{"compound": "intermetallic MnPt2Co3", "space_group": "No. 12", "method": "PBEsol", "shortest Mn–neighbor distance in the first coordination shell [angstrom]": 2.552, "d_max from Mn to its first coordination shell [angstrom]": 2.612}
{"compound": "intermetallic Ti4Mn3Pd", "space_group": "No. 123", "system": "-1.6% uniaxial strain parallel to [110]", "method": "r2SCAN", "remark": "doubtful: the cell may not be fully relaxed", "shortest Mn–neighbor distance in the first coordination shell [angstrom]": 2.581, "d_max from Mn to its first coordination shell [angstrom]": 2.675}